r²SCAN+rVV10 predicts that Ag12Zn12In11NbSe36 (Cm) has a volume of 25.7 Å³/atom.
r²SCAN+rVV10 gives a (111̄)-oriented Au₃Ga(NO₂)₄(NO₃)₁₆ surface (P1̄, triclinic) a surface energy of 0.26 J/m2.